Computed values

formula; symmetry; experimental value; method; result
PbCO3; #186; PbCO3 (Pnma): band gap = 4.4 eV; HSE06; computed electronic band gap 4.26 eV
NaAl(CN2)2; #12; -; B3LYP; magnetic moment per atom 0.00 μ_B/atom
TiGeO4; #65; -; r²SCAN+rVV10; magnetic moment per atom 0.00 μ_B/atom
Y2CS(11-3) slab; #12; -; r2SCAN; workfunction 2.67 eV